Computed values

When MgCd6SeTe6 (R3m) is calculated with PET-OMat-S+D3(BJ) (machine-learned potential), the polycrystalline shear modulus in the Voigt-Reuss-Hill approximation is 12.09 GPa, the VRH Young's modulus is 32.94 GPa, the elastic stiffness constant C11 is 60.09 GPa, the elastic stiffness constant C12 is 32.34 GPa, the elastic stiffness constant C13 is 27.32 GPa and the elastic stiffness constant C33 is 65.49 GPa.
When monoclinic Mg2ZrO4 (C2/m, no. 12) is calculated with MACE-MPA-0 (machine-learned potential), the polycrystalline shear modulus in the Voigt-Reuss-Hill approximation is 60.04 GPa, the VRH Young's modulus is 156.3 GPa, the VRH Poisson's ratio is 0.302, the aggregate compressional wave velocity V_P is 7.675 km/s, the shear sound speed (polycrystalline) is 4.090 km/s and the Debye temperature from elastic wave velocities is 571.7 K.
We ran MACE-MPA-0 (machine-learned potential) on triclinic GaPOS3 (P1, no. 1) and found that its polycrystalline shear modulus in the Voigt-Reuss-Hill approximation is 13.68 GPa, its VRH Young's modulus is 33.46 GPa, its VRH Poisson's ratio is 0.223, its aggregate compressional wave velocity V_P is 3.781 km/s, its shear sound speed (polycrystalline) is 2.257 km/s and its Debye temperature from elastic wave velocities is 265.6 K.
When tetragonal AgIn2PSe2 (I-4m2, no. 119) is calculated with optPBE-vdW, the polycrystalline shear modulus in the Voigt-Reuss-Hill approximation is 15.35 GPa, the VRH Young's modulus is 41.58 GPa, the elastic stiffness constant C11 is 75.79 GPa, the elastic stiffness constant C12 is 26.11 GPa, the elastic stiffness constant C13 is 40.39 GPa and the elastic stiffness constant C33 is 62.89 GPa.
When Ge5Se6 (C2/m) is calculated with MACE-MPA-0 (machine-learned potential), the polycrystalline shear modulus in the Voigt-Reuss-Hill approximation is 22.43 GPa, the VRH Young's modulus is 53.11 GPa, the maximum zone-centre vibrational frequency of the computational cell is 200.0 cm-1, the VRH Poisson's ratio is 0.184, the aggregate compressional wave velocity V_P is 3.313 km/s and the shear sound speed (polycrystalline) is 2.062 km/s.
We ran DFT-PBEsol on orthorhombic ordered CsLi2As0.5Sb0.5 (Pmm2, no. 25) and found that its polycrystalline shear modulus in the Voigt-Reuss-Hill approximation is 10.86 GPa, its VRH Young's modulus is 27.20 GPa, its VRH Poisson's ratio is 0.252, its aggregate compressional wave velocity V_P is 3.026 km/s and its shear sound speed (polycrystalline) is 1.742 km/s.
We ran PET-OMat-S (machine-learned potential) on rhombohedral NaInTe2 (R-3m, no. 166) and found that its polycrystalline shear modulus in the Voigt-Reuss-Hill approximation is 14.96 GPa, its VRH Young's modulus is 38.12 GPa, its elastic stiffness constant C11 is 53.29 GPa, its elastic stiffness constant C12 is 22.05 GPa, its elastic stiffness constant C13 is 15.75 GPa and its elastic stiffness constant C33 is 42.74 GPa.
When MgPt6Al (P4/mmm) is calculated with MACE-MPA-0 (machine-learned potential), the polycrystalline shear modulus in the Voigt-Reuss-Hill approximation is 73.39 GPa, the VRH Young's modulus is 195.6 GPa, the elastic stiffness constant C11 is 250.3 GPa, the elastic stiffness constant C12 is 166.9 GPa, the elastic stiffness constant C13 is 165.1 GPa and the elastic stiffness constant C33 is 258.8 GPa.